First-principles data

formula; space group; theory; ΔH_f [eV/atom]
potassium hexafluorobismuthate; R3̄; r2SCAN meta-GGA; -2.4
K₃Nb₃O₁₂B₂; P31m; GGA-PBE; -2.5
CoLiK₂H₆; P3̄m1; GGA-PBE; -0.3
NiNaAsO₄; R3̄; r2SCAN+rVV10; -1.6
Rh₂NpSi₂; Fmmm; GGA-PBE; -0.6
Mg2Zr5O12; P1; GGA-PBE; -3.2
ZrLiAsS; P3m1; HSE06 hybrid DFT; -1.3
MoSeBr₃; C2/m; r2SCAN+rVV10; -0.6
quaternary Heusler CoFeMnSi; -; GGA-PBE; -0.4
InBi; P4/nmm; GGA-PBE; 0.0
SrHSeI; P6₃mc; r2SCAN+rVV10; -1.3
ZnSrOSe; P6₃mc; r2SCANh; -2.0